Calculated properties

We ran HSE06 on hydrogen interstitial in a-InGaZnO4 (remark: a learned potential made the glass; not checked against measurements; the RPA puts such levels lower in energy; some of its traps are shallow in r2SCAN, and may ionise in a larger cell) and found that its standard deviation over samples of the transition level (+1/-1, between each charge's most stable site) is 0.17 eV.